Task: estimate the DFT-r2SCAN result for the Pd-Al-Cd compound Pd<sub>12</sub>Al<sub>3</sub>Cd (#229) (remark: doubtful: the cell and its end members may not have kept one structure).
Answer: formation energy referenced to the Pm-3m phases of Pd<sub>3</sub>Cd and Pd<sub>3</sub>Al 5.966 meV per atom

Task: estimate the mBEEF result for the Pd-Al-Cd compound Pd<sub>6</sub>AlCd (#123) (remark: doubtful: the cell and its end members may not have kept one structure).
Answer: formation energy referenced to the Pm-3m phases of Pd<sub>3</sub>Cd and Pd<sub>3</sub>Al 6.000 meV per atom